Computed values

gaseous B(O)H, name: hydridooxoboron / G0W0@ωB97X-D3(BJ)//ωB97X-D3(BJ) (remark: not checked against measurements) / binding energy of occupied level 4 (counted from the highest, with levels of like energy grouped): 30.6 eV